{"compound": "Ag on B in FER-type silica with 4 Ge", "method": "The DFT code (rVV10)", "binding energy Eb of adsorbed CO [kJ/mol]": 112, "binding energy Eb of adsorbed CO2 [kJ/mol]": 55.0, "density ρ [g cm⁻³]": 2.39, "Df [Å]": 3.2}